Simulation summary

formula, case, functional, theoretical bandgap [eV], lab value
chalcopyrite CuGaTe2, "under uniaxial strain of +1% in the [110] direction, other dimensions fixed", GW (G0W0 from PBE), 0.9, "unstrained CuGaTe2 (chalcopyrite, I-42d): band gap = 1.23 eV"